{"compound": "an O vacancy with 2 N in place of 2 O beside it near the interface of amorphous HfO2 on monolayer WS2", "system": "1.1 Å into the amorphous HfO2 from interface 1", "method": "r2SCAN+rVV10", "remark": "one site in one model; the defect moves or rebonds away from this site; a lower structure may be missing; involves a charge at which two N have bonded as N2 or its anion; includes a wider rearrangement of the stack; not checked against measurements", "passivation reaction energy (negative if exothermic) exchanging atoms with N2 molecules and O2 molecules (Fermi level at mid-gap of monolayer WS2) [eV]": 8.20}